Q: What does PBEsol give for an ordered substitutional alloy with Se occupying 1/16 of the Ge sites in germanium (Fd3̄m) (F4̄3m Ge₁₅Se cell, zero net charge, [111] tensile loading, transverse and shear stresses relaxed) (remark: not checked against measurements; earlier instabilities weren't tested)?
A: The ideal tensile strength (first peak of the true stress) is 9.89 GPa, the engineering tensile strain at the peak stress is 17.5 % and the change in the ideal tensile strength from the pure host's is -27.2 %.

Q: What does HSE06 on r2SCAN geometries give for a Zn atom (bonded to 5 O; 3.71 Å from the defect) at an O vacancy (charge +2; the missing O was bonded to 2 In, 1 Ga and 1 Zn; nearest metals Zn at 2.3 Å, Ga at 2.3 Å, In at 2.4 Å, In at 2.4 Å and Zn at 3.7 Å) in a-InGaZnO₄ (cooling rate 3 K/ps) (remark: such values missed their lab check; a learned potential made the glass)?
A: The quadrupole coupling C_Q of ⁶⁷Zn is -15.0 MHz.